DFT results

r2SCAN+rVV10, quasi-harmonic to first order predicts that AlHf2N MAX phase has a thermal expansion along c at 300 K by r2SCAN of 7.1 10⁻⁶/K.

r2SCAN, quasi-harmonic to first order predicts that CeHf3O8 in P1 has a thermal expansion along c at 300 K by r2SCAN of 8.9 10⁻⁶/K.

r2SCAN, quasi-harmonic to first order gives ordered MgSiAs1.5P0.5 in C2, monoclinic a thermal expansion along c at 300 K by r2SCAN of 8.6 10⁻⁶/K.

r2SCAN, quasi-harmonic to first order predicts that ordered CuIn0.5Al0.5Se2 in I-4, tetragonal has a thermal expansion along c at 300 K by r2SCAN of 7.6 10⁻⁶/K.